DFT results

When the band of the Si-O stretch of OH bonded to Hf and Si (one mode per cell) at the reacting site before the step O-HfBr3* + H2S → O-HfBr2(SH)* + HBr (earlier: HfBr4 binds at O-H and loses Br as HBr) on OH-terminated α-cristobalite SiO2(101) with 4.9 single Si-OH groups per nm² (1.6 nm² cell) is calculated with HSE06-D3(BJ) (remark: not checked against measurements; less sure, as it couples to atoms that were held), the infrared intensity (per cell, field normal to the surface) is 55 km/mol.